Q: What does r2SCAN-L give for a lead dopant on an indium site (PbIn) (next to 4 In and 3 Ni) in Pd3Ni3In14 in R3m (1 in every 28 substituted) (remark: doubtful: the k-mesh, or the interpolation on it, may be too coarse)?
A: The mean density of states in a window of roughly ±0.4 eV centred on EF is 0.250 states/eV per atom.